{"compound": "Na1 P1 S2 Y2", "space_group": "P-3m1", "method": "HSE06", "calculated band gap [eV]": 1.44}
{"compound": "Bi1 K1 O6 Pb1 Te1", "space_group": "P2₁", "method": "HSE06", "calculated band gap [eV]": 2.83}
{"compound": "O12 Sc7 Y1", "space_group": "C2/c", "method": "HSE06", "calculated band gap [eV]": 5.77}
{"compound": "Ge1 O3 Zn1", "space_group": "P4/mbm", "method": "r²SCAN+rVV10", "calculated band gap [eV]": 1.86}
{"compound": "Ba1 Cu2 Ge1 S2 Se2", "space_group": "P3₁21", "method": "DD-r²SCANH with spin-orbit coupling", "calculated band gap [eV]": 2.02}
{"compound": "S4 Si1 Th1", "space_group": "I4₁/acd", "method": "HSE06", "calculated band gap [eV]": 3.40}
{"compound": "Ba5 I2 O9 Ru2", "space_group": "R-3m", "method": "HSE06", "calculated band gap [eV]": 2.25}
{"compound": "Na2 O7 Sn3", "space_group": "P-1", "method": "HSE06", "calculated band gap [eV]": 3.94}
{"compound": "Al1 F5 Pd1", "space_group": "C2/c", "method": "HSE06", "calculated band gap [eV]": 3.79}
{"compound": "Cu1 O4 Tc1", "space_group": "P2₁/c", "method": "HSE06", "calculated band gap [eV]": 0.95}
{"compound": "B1 Be1 N4 Nd1 Si1", "space_group": "P31c", "method": "r2SCAN", "remark": "4f levels left out", "calculated band gap [eV]": 2.30}
{"compound": "O5 P2", "space_group": "P321", "experimental value": "O5 P2 (amorphous): optical gap 8.6 eV (UV absorption edge)", "method": "GW (G0W0@r²SCAN)", "calculated band gap [eV]": 8.18}